loss of one H atom from adsorbed CH₃CH(CH₃)OH to the Mo(110) surface, leaving CH₃CH(CH₃)O* and H*, at a N(CH₃)₂ precoverage of 4.5 per nm², A = 1.12 nm² by RPBE//rev-vdW-DF2 (remark: the layer rearranges into a higher form than its reference, and a lower one may exist; any barrier to entering the layer is left out) => TS energy vs. gas-phase reactant 1.81 eV
HCOOH* dissociation into HCO* and OH* on Ru(10-15) with 5.9 preadsorbed C₂H₅ per nm², A = 1.35 nm² by rev-vdW-DF2 (remark: this method missed its lab check on clean surfaces' barriers; the layer has a lower arrangement that the search missed; the barrier may be too high, as the path starts above the reactants' lowest state; the layer rearranges into a higher form than its reference, and a lower one may exist; the search may have missed a lower arrangement of the layer; any barrier to entering the layer is left out) => TS energy vs. gas-phase reactant 0.22 eV